TiN adsorbed on N/Ti-terminated TiN(100); rev-vdW-DF2; Bader net charge Q_ads: -0.18 e; work function change upon adsorption at one adsorbate per 1.07 nm²: 0.34 eV; highest adsorbate normal-mode frequency (harmonic approximation): 821 cm^-1
α-cristobalite SiO2(101) with 4.9 single silanols per nm², reaction O-Hf(NEtMe)3* + HCOOH → O-Hf(NEtMe)2(O2CH)* + HNEtMe (co-reactant's ligand exchange; following O-H* + Hf(NEtMe)4 → O-Hf(NEtMe)3* + HNEtMe; the grafted Hf is bonded to one O and one OH of the surface), 1.63 nm² cell; rev-vdW-DF2//r²SCAN+rVV10 (remark: not checked against measurements; includes a rearrangement after desorption; other bonds change too); desorption energy of the gaseous product: -0.14 eV
4H-SiC(0001) surface with one OH group bonded to each topmost Si, reaction O-H* + MoOCl4 → O-MoOCl3* + HCl, 0.98 nm² cell; r²SCAN+rVV10 (remark: on the hexagonally stacked one of this polytype's two terraces); Mo-O distance of the bond formed in the reaction, in the product geometry: 1.90 Å
a-In–Ga–Zn–O with cation ratio In:Ga:Zn = 2:2:1, O atom (bonded to 4 In and 1 Ga at 1.93 to 2.49 Å), defect-free, quenched sample 2; DFT (r2SCAN) (remark: such values missed their lab check; a learned potential made the glass); C_Q(¹⁷O): 1.68 MHz; quadrupolar asymmetry: 0.65
clean (0001) facet of Ru, reaction HfCp(NMe2)3 → C11H22HfN3* + H* (by C-H scission; HfCp(NMe2)3 = (cyclopentadienyl)tris(dimethylamido)hafnium) at a full inhibitor layer of HCOOH (bound by HCOOH → CHO2* + ½ H2; 7.6 per nm²), less one molecule per cell,, 1.57 nm² cell; r²SCAN+rVV10 (remark: an unconfirmed saddle; the inhibitors move aside, over an unknown barrier); transition-state Bader charge of the reacting Ru atom: 0.06 e; transition-state Bader charge of the reacting C atom: 0.60 e; transition-state Bader charge of the reacting H atom: -0.15 e
amorphous InGaZnO4, In atom (neighbours O at 2.07, 2.16, 2.21 and 2.21 Å; nearest metal In at 3.08 Å; 1.99 Å from the defect) with the most spin in its sphere at an O vacancy (charge +1; the missing O was bonded to 3 In and 1 Ga; nearest metals In at 2.0 Å, In at 2.1 Å, In at 2.4 Å, Ga at 2.4 Å and Ga at 2.9 Å); DFT (r2SCAN) (remark: not checked against measurements; a learned potential made the glass; this method's Ga and In couplings were 30 to 70% too small in two measured radicals; the isotropic part lacks core polarization; this form is never the stable one in HSE06); isotropic hyperfine parameter a for In-115: 4374 MHz; ¹¹⁵In A-tensor principal value (smallest by absolute value): 4278 MHz; A_mid(¹¹⁵In) (hyperfine principal value of intermediate magnitude): 4282 MHz; ¹¹⁵In hyperfine coupling tensor principal component (largest in magnitude): 4562 MHz
a (110) superlattice of rock-salt MgO and CaO, 2 and 2 cation planes in turn, stress-free, space group Pmmn; DFT (PBEsol) (remark: not checked against measurements); lowest zone-center optical phonon frequency of the 16-atom cell without LO-TO splitting: 125 cm^-1; frequency of the highest zone-center optical mode (16 atoms per cell, no LO/TO splitting): 532 cm^-1
aluminium nitride (AlN), H interstitial defect (Hᵢ), charge 0, spin 1/2, about C3v symmetry; PBEsol on HSE06 geometries (remark: this charge is never the stable one); total aluminum spin population: 0.11 electrons; total hydrogen spin population: 0.49 electrons; total nitrogen spin population: 0.41 electrons
germanium (100) surface, initially bare with p(2×2) buckled dimers, with 3.1 × 10¹⁴ N atoms/cm² adsorbed, reaction N(g) → N(surface), 1.28 nm² cell; RPBE//r²SCAN+rVV10 (remark: r2SCAN+rVV10 missed its lab check on metals; a rebuilt layer, which a real surface needn't reach); mean ΔE_rxn from zero up to this coverage: -4.58 eV
gaseous Zr(CF3)(NMe2)3; PBE0-D3(BJ); permanent electric dipole moment: 4.82 D; E(HOMO): -6.44 eV; calculated frontier orbital energy gap: 5.99 eV; E_ZPE: 675.4 kJ/mol; S°_298: 610 J/(mol K); ω of the strongest IR band (harmonic): 2981 cm^-1
near-interfacial V_O in an amorphous Al₂O₃/In₃GaZn₂O₈ bilayer, both layers amorphous, 1.4 Å into the amorphous Al2O3 from interface 2, at a site bonded to 3 Al; hybrid DFT (HSE06) (remark: one site in one model); net spin magnetic moment in charge state +1: 1 μB; d_min(Al–Al) across the vacancy, q = +1: 2.90 Å; maximum on-site spin moment from Hirshfeld partitioning, on Al, charge state +1: 0.34 μB
pristine RuAl(110), C atom (bonded to 2 H, C and Ru; one of 2 alike) of intact adsorbed tricarbonyl(2,3-dimethylbutadiene)ruthenium, coverage 1.00 per nm²; r²SCAN ΔSCF on r²SCAN+rVV10 geometries (remark: its lab check passed, but had no case like this; at best metastable, as a reacted form is lower); C 1s core-level binding energy relative to E_F (calibrated against one experimental peak): 283.65 eV
BPSG oxide with atomic ratios B/Si = 3/14 and P/Si = 2/14 (simulation cell Si₂₈B₆P₄O₇₅), one NH3 molecule, at one cell's lowest site, centred 2.18 Å from the nearest atom of the undisturbed glass, closest contact N to B 1.67 Å; rev-vdW-DF2 on r²SCAN+rVV10 geometries (remark: not checked against measurements; the glass is a bond-switching model); solution energy E_sol (gas-phase reference, negative = bound): -0.99 eV
a-In–Ga–Zn–O with cation ratio In:Ga:Zn = 4:1:1, O atom (of those within 4 Å) whose 1s level changes most at an O vacancy (charge 0); r²SCAN ΔSCF (remark: not checked against measurements; a learned potential made the glass; some sites may ionize in a larger cell; some sites aren't minima in HSE06; some sites include a lasting rearrangement of the glass); O 1s core-level shift (CLS) averaged over 12 sites and referenced to the mean O binding energy in the defect-free film: 0.10 eV; O 1s binding energy minus its mean over O atoms in the defect-free film, lowest of 12 sites: -0.77 eV; maximum ΔE_B(O 1s) over 12 sites, referenced to the mean for O in the defect-free film: 0.82 eV; 1σ width of the O 1s core-level shift (CLS) distribution for 12 sites: 0.40 eV
the gas-phase dissociative electron attachment e⁻ + PbF2 → PbF + F⁻; ωB97M-V//ωB97X-D3(BJ) (remark: not checked against measurements); 0 K thermochemical threshold energy: 1.08 eV
NbNiSi (Pnma), r2SCAN structure, axes b < a < c; r²SCAN + spin-orbit coupling; product of bulk resistivity and electron mean free path for current along a, with constant mean free path: 13.7 ×10⁻¹⁶ Ω m²; b-axis ρ₀λ figure of merit in the constant-mean-free-path approximation: 25.1 ×10⁻¹⁶ Ω m²; ρ₀λ product along c (constant mean free path approximation): 19.1 ×10⁻¹⁶ Ω m²; ρλ product (constant mean free path, from the direction-averaged conductivity): 18.2 ×10⁻¹⁶ Ω m²
loss of Br⁻ from CHBr₂ on gas-phase electron attachment to leave neutral CHBr; r²SCAN-D4//ωB97X-D3(BJ) (remark: not checked against measurements; a ground state's spin is unsure); 0 K thermochemical threshold energy: -0.17 eV
amorphous ternary oxide containing gallium and zinc in a mole ratio of 1 to 2, O atom (bonded to 1 Ga and 2 Zn; 2.65 Å from the defect) at interstitial H (charge -1; as H on metal; nearest metals Zn at 1.7 Å, Zn at 1.7 Å, Zn at 2.6 Å, Ga at 2.6 Å and Zn at 3.4 Å); DFT (r2SCAN) (remark: such values missed their lab check; a learned potential made the glass; usually not the lowest form at this charge); C_Q(¹⁷O): 5.15 MHz; quadrupolar asymmetry: 0.26
gaseous HfCl3Br, name: bromotrichlorohafnium; ωB97X-D3(BJ); centre-to-ligand Hf–Cl distance: 2.313 Å; interatomic distance d(Hf-Br): 2.460 Å; Br–Hf–Cl angle: 110 degrees; angle Cl-Hf-Cl: 109 degrees
substrate-free Hf₀.₅Zr₀.₅O₂ film 10 cation layers thick, cut parallel to the (-101) plane of the monoclinic P21/c crystal, Hf and Zr in alternate planes, bare; LDA on r²SCAN+rVV10 geometries (remark: not checked against measurements); γ_surf (mean of both faces): 1.63 J/m^2; total energy relative to the bulk m-phase (P21/c): 356.0 meV per cation; magnitude of the vacuum-level step across the film: 0.00 eV
cassiterite (stannic oxide), Ru dopant on a Sn site (RuSn), in its lowest form at each charge; DD-r²SCAN (remark: the supercell may bias an open shell's anisotropy; not checked against measurements); algebraically smallest eigenvalue of P_ij, the elastic dipole tensor, in the +1 charge state with E_F at the valence-band edge (positive if the crystal expands): -9.7 eV; median eigenvalue of P_ij for q = +1 and E_F = E_v (positive = lattice expansion): -8.1 eV; most positive principal value of the elastic dipole tensor for charge state +1, Fermi level pinned at the VBM (positive for an expansive defect): -4.3 eV
gas-phase dissociative electron attachment e⁻ + LiCp → Li + Cp⁻; ωB97M-V//ωB97X-D3(BJ) (remark: not checked against measurements); 0 K thermochemical threshold energy: 1.92 eV
an isolated pair of neutral Ca and Sb atoms, lowest electronic state found, the interaction energy over the bare nuclei's repulsion; scalar-relativistic r²SCAN (remark: not checked against measurements); screening function at an interatomic distance of 0.6 Å: 0.0419; screening function at an interatomic distance of 0.7 Å: 0.0288; screening function at an interatomic distance of 0.8 Å: 0.0206; screening function at an interatomic distance of 0.9 Å: 0.0153; screening function at an interatomic distance of 1 Å: 0.0116; screening function at an interatomic distance of 1.1 Å: 0.00874
Mo(110), with half a layer of O in threefold hollows (2×1), C atom (bonded to 3 H and Si; one of 2 alike) of intact adsorbed SiMe2(NMe2)2, coverage 0.89 per nm²; r²SCAN ΔSCF on r²SCAN+rVV10 geometries (remark: not checked against measurements); initial-state part of the C 1s shift (relative to C bonded to 3 H and Si in gaseous SiMe2(NMe2)2, after adding the adsorbate-free surface's work function): 1.04 eV